1. NaBrF2 (space group I-4m2, No. 119): DFT-PBE volume 25.2 Å³ per atom
2. ordered Ba0.25Sr0.75CoO3 (space group P-1, No. 2): r2SCAN+U calculated band-gap energy 0.00 eV
3. barium ditelluride (space group I4/mcm, No. 140): r2SCAN+rVV10 enthalpy of formation -1.43 eV per atom
4. mullite-type YMn2O5: r2SCAN+U magnetic moment 0.00 μB per atom